First-principles data

Within optB88-vdW, CrMo2Co5 (Cmmm) (remark: doubtful: it includes the strain energy of another functional's geometry) is found to have an energy of mixing from Cr3Co5 and Mo3Co5 in the Cmmm structure of -42.80 meV/atom.